First-principles data

crystal & symmetry & theory & calculated smallest direct gap [eV] \\
\hline
Cd2Zn3S2Se3 & R3m & r²SCAN & 1.241 \\